First-principles data

compound & system & theory & remark & result \\
\hline
intermediate in the aqueous oxidation of the Si-H bond of Si(OH)3-H by H2O2 & 3 further explicit waters, etchant at 1 mol/L, multistep oxidation; at this point: adduct & ωB97M-V/SMD//B3LYP-D4 & - & Wiberg bond index (WBI) for the Si-H bond to the departing group 0.81; partial charge on the central Si from IAO population analysis 1.63 e; intrinsic atomic orbital (IAO) charge of the departing hydrogen -0.26 e \\
XeF$_2$ on an a-InGaZnO$_4$ surface with an OH density of 6.9 nm⁻² & coverage 0.86 per nm², reacted: split into Xe (unbound), F (on Ga and Zn) and F (on Ga), 2 Xe-F bonds opened & ωB97M-V//r2SCAN+rVV10 & not checked against measurements; one small patch, and a learned potential made the glass; the surface is metastable, as it has a lower form; other products may be lower & E$_{ads}$ for reactive adsorption from the gas phase (negative if exothermic) -1.08 eV \\